Calculated properties

GW (G₀W₀@PBE) predicts that ordered ZnS0.5Se0.5 (space group No. 156) has a calculated band-gap energy of 2.46 eV. PBEsol predicts that ZrTi2PtSi4 (space group No. 6) (-1.5% biaxial strain parallel to (001)) has a maximum distance from Pt to its first-shell neighbors of 2.983 Å and a (001) out-of-plane strain of 3.132 %.